Calculated properties

PBE0-D3(BJ)//ωB97X-D3(BJ) run on the gas-phase ligand exchange TaF5 + AlCl3 → TaClF4 + AlCl2F (remark: not checked against measurements) finished: reaction enthalpy ΔH_r (298 K) = 7.5 kJ mol⁻¹